Formula & Case & Method & Remark & log10 of the surface mass-transport diffusivity δD (cm³/s) at 100 °C, stoichiometric crystal & log10 of the surface mass-transport diffusivity δD (cm³/s) at 300 °C, stoichiometric crystal & log10 of the surface mass-transport diffusivity δD (cm³/s) at 400 °C, stoichiometric crystal \\
\hline
the Si vacancy on Si-terminated fluorite NiSi2(111) & ideal cut, lowest-energy termination & r²SCAN + transition-state theory with r²SCAN vibrations & this method missed its lab check on pure metals' adatoms; which defect holds an off-stoichiometry is unsure; this ideal face wouldn't be stable in equilibrium & -36.2 & -26.7 & -24.1 \\